Computed values

Compound  Symmetry  Case  Functional  Remark  Result
F on N's site with added H near the interface of Si3N4 on the polar faces of GaN  -  3.2 Å into the GaN from interface 1, the Ga face, (0001), of GaN against Si3N4  HSE  one site in one model; its depth differs with its charge; not checked against measurements  Eb,H (positive if bound) w.r.t. interstitial H 4.9 Å into GaN at EF = EV(GaN) -1.11 eV
elementary step RuCl2(CO)3* → RuCl(CO)3* + Cl* on RuAl(100) (Al termination) with CH3 pre-adsorbed at 5.6 per nm²  -  slab cell with a surface area of 1.07 nm²  harmonic transition-state theory on rev-vdW-DF2  this method missed its lab check on clean surfaces' barriers; the layer rearranges into a higher form than its reference, and a lower one may exist; may be too fast, as any rise to the separated fragments isn't counted  log10 of the rate constant of the forward reaction in s⁻¹ at 200 °C 7.5; log10 of the rate constant of the forward reaction in s⁻¹ at 300 °C 8.4; log10 of the rate constant of the forward reaction in s⁻¹ at 400 °C 9.0
a-In-Ga-O (cation ratio In:Ga = 1:2)  -  O atom (bonded to 1 In and 2 Ga; 3.41 Å from the defect) at interstitial H (charge -1; as H on metal; nearest metals In at 1.7 Å, In at 2.3 Å, Ga at 3.0 Å, In at 3.1 Å and Ga at 3.1 Å)  r²SCAN  not checked against measurements; a learned potential made the glass; usually not the lowest form at this charge; without the cell's charged background, about 0.2 eV higher per unit of positive charge; with the core hole its sign may differ  O 1s binding energy shift without final-state effects, relative to the O average in the defect-free film 0.09 eV; initial-state O 1s core-level binding energy shift relative to the same atom in the defect-free structure 0.06 eV
silicon–hydrogen bond scission in Si(OH)3-H on reaction with NH2O⁻ under aqueous conditions  -  3 additional explicit H₂O, etchant at 1 mol L⁻¹, associative reaction path  ωB97M-V/C-PCM//B3LYP-D4  this method missed its lab check; in ωB97M-V/SMD it lies below a neighboring minimum, so is no barrier from that side  Gibbs free energy change at 25 °C from the isolated reactants to the third transition state (transfer of hydrogen) 0.7 kJ mol⁻¹
molybdenum  Im-3m, cubic  complex of two ruthenium atoms replacing two molybdenum atoms, 108 atoms in the defect-free supercell  RPBE on rescaled r2SCAN geometries  the same calculation in r2SCAN missed its lab check on indium's pairs in Cu and Ag  binding energy Eb in the most energetically favorable arrangement identified (positive values indicate attraction) 0.113 eV
the reaction O2* → 2 O* on Rh(211) precovered with 1.7 acac per nm²  -  1.78 nm² cell, acac: acetylacetonate  rev-vdW-DF2  this method missed its lab check on clean surfaces' barriers; an adsorbed state may be short-lived  transition-state energy relative to the adsorbed reactant 0.18 eV
*IrF6 + *Si → *IrF5 + *SiF on Ir(100)  -  -  rev-vdW-DF2  this method missed its lab check; the path may rise further; only an estimate, as no saddle converged  activation energy relative to the separately adsorbed reactants 0.10 eV
zinc-blende GaSb  F-43m  vanadium (V, which isn't a vacancy) on Ga's site, net spin 2 μB at charge 0 and 3 μB at charge -1  HSE06 + one-dimensional multiphonon theory  other routes probably dominate; such values missed their lab check badly, and real capture can be far faster  direct MPE hole capture cross section at 300 K (initial charge -1) 4.8e-18 cm²; direct MPE hole capture cross section at 150 K (initial charge -1) 1.2e-20 cm²; direct MPE hole capture cross section at 450 K (initial charge -1) 6.6e-17 cm²; direct multiphonon hole capture coefficient at 300 K for the defect in charge state -1 8.4e-11 cm³/s; apparent activation energy Eσ for hole capture at charge -1, from the cross-section near 300 K 0.19 eV
amorphous oxide with a metal composition of In:Ga:Zn = 1:1:4  -  Zn atom (with a share of the trapped electrons; neighbours O at 1.96, 1.99 and 2.04 Å; nearest metal Zn at 2.48 Å; 2.11 Å from the defect) at an O vacancy with one H 3.8 Å away (charge -1; as H on metal; the missing O was bonded to 1 In, 1 Ga and 2 Zn; the metals nearest to the vacant site are Zn at 1.6 Å, In at 1.6 Å, Zn at 2.1 Å, Zn at 2.4 Å and Ga at 2.9 Å)  LAK on r2SCAN geometries  such values missed their lab check; a learned potential made the glass; it may ionize in a larger cell; metals trap two of the electrons, and in HSE06 such forms are almost never as stable as charge +1  ⁶⁷Zn quadrupole coupling constant (C_Q) 27.8 MHz; electric field gradient asymmetry parameter 0.13
hydroxylated monoclinic HfO2(001) surface (7.6 bridging OH/nm²)  -  surface Hf atom (bonded to 6 O, and to N of the adsorbate; 1.1 Å below the adsorbate-free surface's top heavy atom) beside intact adsorbed NH3, adsorbed at a surface density of 0.95 × 10¹⁴ per cm²  r2SCAN ΔSCF on r2SCAN+rVV10 geometries  its lab check passed, but had no case like this; less sure for a transition metal in a compound  binding energy offset of the hafnium 4f7/2 photoemission peak from the substrate's own peak -0.01 eV; initial-state contribution to the Hf 4f7/2 core-level shift relative to the substrate peak -0.23 eV; final-state term of ΔEB(Hf 4f7/2) relative to the substrate peak 0.22 eV
monoclinic zirconia  -  Pt at the Zr position, total spin moment of 1 μB in the +1 charge state and 0 μB in the 0 charge state  HISS  such values missed their lab check  vertical emission energy for radiative electron capture at charge state +1 3.70 eV; vertical optical transition energy for electron ionization at q = 0 5.96 eV
amorphous oxide with a metal composition of In:Ga:Zn = 1:3:6  -  O atom (neighbours Zn at 1.95 Å (which has 4 O), Ga at 1.96 Å (3 O), Zn at 1.98 Å (4 O), In at 2.21 Å (5 O); 3.21 Å from the defect) at an O vacancy (charge 0; the missing O was bonded to 1 Ga and 2 Zn; nearest metals Zn at 1.3 Å, Ga at 1.6 Å, Ga at 2.8 Å, Zn at 2.9 Å and Zn at 3.4 Å)  r²SCAN  such values missed their lab check; a learned potential made the glass; the sign means little, as η is near 1  ¹⁷O quadrupolar coupling constant C_Q 1.83 MHz; electric field gradient asymmetry parameter 0.93
aqueous-phase acidic hydrolysis of the silicon–nitrogen bond by H3O⁺ in silicon nitride modeled as the Si(NH2)3-NH2 cluster  -  microsolvated by 2 extra waters, 1 mol/L etchant, associative route, not the most favorable path found  PBE0-D3(BJ)/SMD//B3LYP-D4  this method missed its lab check; ωB97M-V's Si-N barriers are far below those from measured etch rates  ΔG‡ at 25 °C (maximum rise in G from the reactants or any prior minimum) 36.3 kJ mol⁻¹
orthorhombic Hf0.5Zr0.5O2(100) on amorphous SiO2  -  Zr atom (bonded to 1 H at 2.05 Å and 6 O at 2.05 to 2.42 Å; bonded to the added H; 1.4 Å into the orthorhombic Hf0.5Zr0.5O2 from the interface) at an O vacancy with added H (charge +1; 0.4 Å into the orthorhombic Hf0.5Zr0.5O2 from the interface) in a stack  HSE06 ΔSCF  atoms' shifts narrowly missed their lab check; one small model of the interface; the alloy is an ordered stand-in; includes a wider rearrangement of the stack  Zr 3d core-level binding-energy shift relative to the mean line inside the defect-free orthorhombic Hf0.5Zr0.5O2 0.61 eV
water attack facilitated by H3PO4(aq) on the SiN_x model cluster Si(NH2)(OH)2-NH2 with rupture of the Si–N bond  -  3 additional explicit H₂O, etchant at 1 mol L⁻¹, associative reaction path  LC-ωPBE-D3(BJ)/SMD//B3LYP-D4  this method missed its lab check  ΔG(TS3, Si–N cleavage) vs. separated reactants at 25 °C -30.3 kJ mol⁻¹
Mo2C  Pbcn  Re on Mo's site  RPBE on r2SCAN geometries  not checked against measurements  dissolution energy of Re with elemental bulk Re and Mo as reference states 0.55 eV
gaseous InCl2(dmp)  -  name: dichloro(3-dimethylaminopropyl)indium  binary-encounter-Bethe (BEB) theory on G0W0 levels//ωB97X-D3(BJ)  not checked against measurements  energy of the electron-impact ionisation cross-section maximum 73 eV
single H trapped at an O vacancy in amorphous In–Ta–O with an In:Ta cation ratio of 5:1  -  charge 0, H coordinated by In at 1.86 Å and Ta at 2.07 Å, nearest-neighbour O of H at 2.48 Å  r²SCAN  a learned potential made the glass  net atomic charge of H from Bader analysis -0.51 e
indium gallium zinc oxide  R3m, rhombohedral  Pb at the Zn position, modeled as ordered, 1 x 10^20 defects per cm^3 of charge +2, ignoring phonon scattering by free carriers, mean over all directions  HSE06 (partly with r2SCAN force constants) + T-matrix and Boltzmann transport  the same calculation in r2SCAN missed its lab check on dopants that give free carriers; the defect's scattering is probably a little low; the real, disordered material conducts heat much less well  phonon thermal conductivity at 300 K with mean free paths limited to 20 nm by boundary scattering 4.75 W m-1 K-1; phonon thermal conductivity at 300 K with mean free paths limited to 100 nm by boundary scattering 7.42 W m-1 K-1; phonon thermal conductivity at 300 K with mean free paths limited to 1000 nm by boundary scattering 11.5 W m-1 K-1
hexagonal lanthanum oxide  P-3m1, trigonal  Ni at the La position, total spin moment of 4 μB in the +1 charge state and 3 μB in the 0 charge state  DD-r2SCAN + one-dimensional multiphonon theory with HSE06 coupling  the same atoms are lower as another defect; the host also self-traps holes; from an extrapolated curve; such values missed their lab check badly, and real capture can be far faster  direct MPE hole capture cross section at 300 K (initial charge 0) 9e-15 cm²
amorphous As2Se3  -  reaction As-Se + HF → As-F + H-Se of one molecule with one As-Se bond, at one 2.41 Å bond picked as typical, with the attacked As bonded to 3 Se, and the leaving Se to 2 As at an angle of 94° to the bond  r2SCAN+rVV10  a learned potential made the glass; the highest of 2 saddles  ΔE_ZPE at the TS (vs. free gas + empty glass) -0.02 eV
second transition state in the aqueous cleavage of the B-O bond of B(OH)F-OSi(OH)3 (a cluster model of borosilicate glass) by HF with H3PO4  -  3 further explicit waters, etchant at 1 mol/L, its parts already together, associative path; at this point: 2 H transfers  ωB97M-V/SMD//B3LYP-D4  -  WBI of the B–O bond to the leaving group 0.72; IAO net charge q(B) of the central atom 1.02 e; leaving O atom charge (IAO) -0.90 e
zinc-blende GeSi  F-43m, cubic  Nb at the Si position  r2SCAN with HSE06 band edges  less sure for a partly filled d or f shell  donor level (0/+) above Ev 0.17 eV; acceptor level (−/0) above Ev 0.44 eV; acceptor level (−/0) below Ec 0.66 eV
the aqueous oxidation of the Si-H bond of SiH(CH3)2-H (a cluster model of hydrogen-rich SiC or SiCO) by peracetic acid  -  3 further explicit waters, etchant at 1 mol/L, one-step oxidation  ωB97M-V/C-PCM//B3LYP-D4  this method missed its lab check; probably too high, as this functional overestimates saddles with a long O-O bond  relative Gibbs free energy of the TS (separated reactants = 0, 25 °C, forms Si-O and H-O, breaks Si-H and O-O, transfers 2 H) 144.1 kJ mol⁻¹